First-principles data

wolframite InNbO4, point defect Se(In), 1-in-4 replacement | GGA-PBEsol | total magnetic moment per cell 1 Bohr magnetons
SnGe5Si8 (space group Cm), point defect V(Ge)⁰ (next to 3 Ge and 1 Si), supercell of 42 atoms | r2SCAN meta-GGA (remark: doubtful: the moment doesn't fit the electron count, so bands are partly filled on this k-mesh) | total magnetic moment per cell 1.167 Bohr magnetons | largest atomic spin magnetic moment 0.256 Bohr magnetons
thortveitite (Sc2Si2O7), point defect Zn(Sc), 1-in-6 replacement | r²SCAN+rVV10 | total magnetic moment per cell 1 Bohr magnetons | largest atomic spin magnetic moment 0.157 Bohr magnetons
orthorhombic-II HfO2, point defect Cd(Hf), 1-in-8 replacement | TASK | total magnetic moment per cell 1.996 Bohr magnetons | largest atomic spin magnetic moment 0.389 Bohr magnetons
Fe5Al8 (space group I-43m), Cr substituting for Fe (13-fold site), 1 in 10 | r2SCAN meta-GGA (remark: doubtful) | total magnetic moment per cell 17.55 Bohr magnetons
Zn7S4Te3 (space group R3m), point defect Cu(i)⁰, supercell of 42 atoms | optPBE-vdW (remark: doubtful: the moment doesn't fit the electron count, so bands are partly filled on this k-mesh) | total magnetic moment per cell 0.695 Bohr magnetons | largest atomic spin magnetic moment 0.072 Bohr magnetons
kesterite-type Cu2ZnGeS4, point defect Pd(Zn), 1-in-5 replacement | GGA-PBEsol (remark: doubtful) | total magnetic moment per cell 0.275 Bohr magnetons | largest atomic spin magnetic moment 0.073 Bohr magnetons
CuAlSnSe4 (space group Imma), point defect Ni(Cu), 1-in-4 replacement | r²SCAN+rVV10 (remark: doubtful: the moment doesn't fit the electron count, so bands are partly filled on this k-mesh) | total magnetic moment per cell 1.137 Bohr magnetons | largest atomic spin magnetic moment 1.006 Bohr magnetons
MnCo4Ga3 (space group R-3m), Fe substituting for Co (8-fold site), 1 in 16 | r2SCAN meta-GGA (remark: doubtful) | total magnetic moment per cell 23.4 Bohr magnetons | largest atomic spin magnetic moment 3.371 Bohr magnetons
Li2TaO3 (space group C2/m), point defect V(Li)⁰ (site 3 of 3), supercell of 36 atoms | mBJ | total magnetic moment per cell 1 Bohr magnetons | largest atomic spin magnetic moment 0.192 Bohr magnetons
GaAl5P4As2 (space group Cm), point defect Ga(As)⁰ (next to 2 Al and 2 Ga), supercell of 36 atoms | GGA-PBEsol (remark: doubtful) | total magnetic moment per cell 0.499 Bohr magnetons | largest atomic spin magnetic moment 0.086 Bohr magnetons
Co5IrPd6 (space group Cm), short dopant–dopant distance | BEEF-vdW (remark: doubtful) | total magnetic moment per cell 23.45 Bohr magnetons